Calculated properties

PBEsol predicts that hexagonal nickel nitride (+2% biaxial strain in the (10-10) plane) has a density of states within about 0.2 eV of the Fermi energy of 0.612 states/eV per atom, an E_strain of 7.133 meV per atom and a half-trace of the in-plane stress tensor (compression negative) of 5.909 GPa.

PBEsol gives Mg3TiRh4 (space group No. 123) (+1.2% uniaxial strain along [001]) a density of states within about 0.2 eV of the Fermi energy of 0.385 states/eV per atom and a uniaxial stress (+ tensile, − compressive) of 1.638 GPa.

PBEsol gives Sr2IrRhZn4 (space group No. 38) (+1.12% shear strain between [001] and [100]) a density of states within about 0.2 eV of the Fermi energy of 0.517 states/eV per atom, an E_strain of 0.124 meV per atom and a shear stress τ of 0.175 GPa.

LDA gives MoCo3Si5 (space group No. 156) a density of states within about 0.2 eV of the Fermi energy of 0.233 states/eV per atom.

r2SCAN predicts that Zr3NiO (space group No. 63) (-3% biaxial strain in the (001) plane) has a density of states within about 0.2 eV of the Fermi energy of 0.607 states/eV per atom, an E_strain of 30.59 meV per atom and a half-trace of the in-plane stress tensor (compression negative) of -10.44 GPa.

HSE06 predicts that FePd7 (space group No. 225) (+2.25% biaxial strain in the (110) plane) (remark: doubtful: the cells may be in different spin or electronic states, so their differences needn't come from the stated change) has a density of states within about 0.2 eV of the Fermi energy of 0.463 states/eV per atom, a DOS spin polarization near EF of -65.10 % and a largest atomic spin magnetic moment of 3.698 μ_B.

r2SCAN gives Ru6PtPd (space group No. 225) a density of states within about 0.2 eV of the Fermi energy of 1.073 states/eV per atom.

PBEsol predicts that Zn2In2GaGe (space group No. 1) has a density of states within about 0.2 eV of the Fermi energy of 0.326 states/eV per atom.

LDA predicts that Ru2NiAgAl6 (space group No. 38) has a density of states within about 0.2 eV of the Fermi energy of 0.156 states/eV per atom.

r2SCAN predicts that MnFe6Ni (space group Pmm2) has a density of states within about 0.2 eV of the Fermi energy of 0.658 states/eV per atom, a DOS spin polarization near EF of -57.56 % and a largest atomic spin magnetic moment of 3.385 μ_B.

WC predicts that Nb5MoCo4 (space group No. 123) has a density of states within about 0.2 eV of the Fermi energy of 1.130 states/eV per atom.

r2SCAN predicts that Cu3SbS4 (space group No. 215) (on the lattice of Cu3AsS4) has a density of states within about 0.2 eV of the Fermi energy of 0.164 states/eV per atom.

TM gives Ti4MoRh3 (space group No. 123) a density of states within about 0.2 eV of the Fermi energy of 0.879 states/eV per atom.

BEEF-vdW gives Mn3Ni2 (space group No. 123) (remark: doubtful) a density of states within about 0.2 eV of the Fermi energy of 0.793 states/eV per atom, a DOS spin polarization near EF of -18.90 % and a largest atomic spin magnetic moment of 3.486 μ_B.

r2SCAN gives BiTiF6 (space group R-3) (+1.5% uniaxial strain along [0001], other dimensions held) a density of states within about 0.2 eV of the Fermi energy of 0.656 states/eV per atom, a DOS spin polarization near EF of 100 %, a largest atomic spin magnetic moment of 0.899 μ_B, an E_strain of 0.122 meV per atom and a uniaxial stress (+ tensile, − compressive) of 0.846 GPa.

r2SCAN predicts that Fe2PtAl3 (space group No. 123) (-1% uniaxial strain along [100]) has a density of states within about 0.2 eV of the Fermi energy of 0.559 states/eV per atom, a DOS spin polarization near EF of -50.67 % and a largest atomic spin magnetic moment of 0.318 μ_B.

r2SCAN+SOC predicts that LaPdSi2 (space group Cmcm) (+1.5% biaxial strain in the (001) plane) has a density of states within about 0.2 eV of the Fermi energy of 0.386 states/eV per atom.

PBEsol gives CrTe5 (space group No. 65) a density of states within about 0.2 eV of the Fermi energy of 0.374 states/eV per atom, a DOS spin polarization near EF of 12.93 %, a largest atomic spin magnetic moment of 3.329 μ_B and a μ_orb of the most magnetic element of 0.008 μ_B.

revTPSS gives ZrV3N4 (space group No. 65) (remark: doubtful) a density of states within about 0.2 eV of the Fermi energy of 0.618 states/eV per atom, a DOS spin polarization near EF of 32.51 % and a largest atomic spin magnetic moment of 0.964 μ_B.

r2SCAN-L predicts that TiV5Ge2 (space group No. 115) (at 12 GPa) has a density of states within about 0.2 eV of the Fermi energy of 1.406 states/eV per atom.

PBEsol gives Ca3Li4In2 (space group C2/m) a density of states within about 0.2 eV of the Fermi energy of 0.439 states/eV per atom.

PBEsol predicts that AlYMg2 (space group No. 225) has a density of states within about 0.2 eV of the Fermi energy of 0.433 states/eV per atom, a mean Fermi velocity ⟨vF⟩ of 5.720 10⁵ m/s, a G_VRH of 21.85 GPa, a VRH-averaged elastic modulus E of 57.33 GPa, an elastic stiffness constant C11 of 62.56 GPa and an elastic stiffness constant C12 of 44.95 GPa.

PBEsol predicts that MnPtCu2 (space group P4/mmm) (at 2.5 GPa) has a density of states within about 0.2 eV of the Fermi energy of 0.346 states/eV per atom, a mean Fermi velocity ⟨vF⟩ of 5.020 10⁵ m/s, a DOS spin polarization near EF of -23.94 %, a largest atomic spin magnetic moment of 3.781 μ_B, an E_MCA (positive: easy axis, negative: easy plane) of -0.315 meV per atom and a MAE per unit volume (positive for easy-axis anisotropy) of -3.953 MJ/m³.

optB88-vdW+SOC gives Be5Fe (space group F-43m) (-3% uniaxial strain along [001]) a density of states within about 0.2 eV of the Fermi energy of 0.535 states/eV per atom, a largest atomic spin magnetic moment of 1.209 μ_B and a maximum magnitude of the site-projected orbital moment of 0.083 μ_B.